Calculated properties

formula	symmetry	case	theory	remark	result	measured
BGaP2	P-4m2, No. 115	at a pressure of 4 GPa	PBEsol on HSE06 bands + SOC	-	electron mobility (directional average, 300 K) 1529 cm²/Vs; electron mobility along the c axis at room temperature 2301 cm²/Vs; directionally averaged hole mobility at room temperature 856.4 cm²/Vs; 300 K ab-plane hole mobility μh 797.4 cm²/Vs	-
GaS	Pnnm, No. 58	-	PBEsol on HSE06 bands + SOC	-	electron mobility (directional average, 300 K) 37.79 cm²/Vs; directionally averaged hole mobility at room temperature 69.62 cm²/Vs	GaS (P63/mmc): electron mobility = 25 cm²/(V s) (single crystal, 298 K, Hall mobility, n-type, under illumination, photo-Hall effect), hole mobility = 5 cm²/(V s) (single crystal, 298 K, Hall mobility, p-type, under illumination, photo-Hall effect)
CSSc2	R3m, No. 160	-	PBEsol on HSE06 bands + SOC	doubtful	electron mobility (directional average, 300 K) 421.0 cm²/Vs; electron mobility in the ab plane at room temperature 521.6 cm²/Vs; mean μe in the strained plane at room temperature 521.6 cm²/Vs; directionally averaged hole mobility at room temperature 112.6 cm²/Vs; 300 K ab-plane hole mobility μh 70.65 cm²/Vs; μh (∥ c, 300 K) 196.5 cm²/Vs	-
zinc-blende CdSe	F-43m	+1.2% biaxial strain in the (110) plane	PBEsol on HSE06 bands + SOC	-	electron mobility (directional average, 300 K) 746.4 cm²/Vs; mean μe in the strained plane at room temperature 750.0 cm²/Vs; 300 K electron mobility, perpendicular to the plane of strain 739.3 cm²/Vs; directionally averaged hole mobility at room temperature 55.02 cm²/Vs; hole mobility at room temperature averaged over directions in the strained plane 36.88 cm²/Vs; hole mobility perpendicular to the strained plane at room temperature 91.29 cm²/Vs	unstrained CdSe (zincblende, F-43m): hole mobility = 10 cm²/(V s) (intrinsic); unstrained CdSe (β, F-43m): electron mobility = 500 cm²/(V s) (single crystal, 300 K, largest measured, nearly pure)